Simulation summary

Sn13Te10S3 [R3] | hybrid DFT (HSE06) | calculated band gap 0.4 eV
Ag3Ru4Te8SBr [P21] | Meep, on r2SCAN+rVV10 with the gap of HSE06 | wire grid polarizer contrast ratio at 365 nm 48.6 dB | wire-grid transmission for the passed polarisation at 365 nm 60 %
Y8CoAl7W8O48 [P1], (010) surface, no spin | r2SCAN+rVV10 (remark: may be polar) | γ_surf 1.8 J m-2
trigonal Ti4B2N3 [No. 164], spin-orbit: if heavy | phonons alone in r2SCAN, at 300 K | resistivity due to electron-phonon scattering at 300 K 27.83 μΩ cm | electron MFP at 300 K (r²SCAN, incl. SOC correction if any) 3.6 nm
monoclinic Ag2Ni2Mn3FePd2(PO4)6 [No. 5], temperature: 300 | Boltzmann equation in PET-OMat, on a structure that the potential relaxed and DFT didn't | mode-averaged relative phonon linewidth ⟨Γ/ω⟩ (MLFF + BTE, 300 K) 3.70 % | fractional contribution of the wave-like channel to κph at T = 300 K from the BTE using a machine-learning potential (MLP) 46.71 % | 4-phonon scattering normalised by total scattering for heat-transporting modes at 300 K (phonon Boltzmann equation, MLFF) 9.5 % | phonon mean free path at 50% cumulative lattice thermal conductivity at 300 K (BTE, machine-learning potential) 3.5 nm
tetragonal Zr4NbGe2Si [No. 140] | DFT (PBEsol) | B0 143 GPa
monoclinic HfZr5N8 [No. 11] | DFT (r2SCAN) | B0 209 GPa
monoclinic Cs2GaAlSe4 [No. 5] | DFT (r2SCAN) | ΔEf -1.3 eV per atom